First-principles data

* Mg$_2$NiCu$_3$ (R-3m): PET-OMat-S (machine-learned potential) VRH shear modulus G 44.77 GPa, polycrystalline Young's modulus (Hill) 116.9 GPa, C$_{11}$ 165.7 GPa, C$_{12}$ 71.01 GPa, C$_{13}$ 63.79 GPa, C$_{33}$ 172.5 GPa
* HfNbMo$_2$C$_4$ (Pmm2): HSE06 calculated bandgap energy 0.00 eV